How well do first-principles methods describe TaTe2 (R-3m)?

Density. Calculations give 9.336 g/cm³ with PBE+D3(BJ) and 8.75 g/cm³ with r²SCAN+rVV10. In the lab it is 9.4 g/cm³ (rhombohedral).